Computed values

| crystal | space group | method | remark | enthalpy of formation [eV atom⁻¹] |
|---|---|---|---|---|
| CaMgYZn | F-43m | MS1 | doubtful: it includes the strain energy of another functional's geometry | -0.13 |